Computed values

Within DD-PBE0 on HSE06 geometries, a nearest-neighbor Al_Si–B_Si pair in 4H-SiC (4H polytype, charge -1, spin 1/2, on the hexagonal site of Si and the quasi-cubic site of Si, about Cs symmetry, nucleus: Si with 4 C at 1.85 to 1.90 Å, 1.86 Å from the atom with the most spin, mean of 2 alike) is found to have a net spin on the atom (in its Voronoi cell) of 0.007 electrons. A nearest-neighbor Hf_Si–Li_i pair in alpha-quartz SiO2 [P3_221] (charge 0, spin 1/2, about C2 symmetry, nucleus: Si with 4 O at 1.60 to 1.63 Å, 3.17 Å from the atom with the most spin, mean of 2 alike) was studied in HSE (remark: this charge is never the stable one), where its net spin on the atom (in its Voronoi cell) equals 0.005 electrons.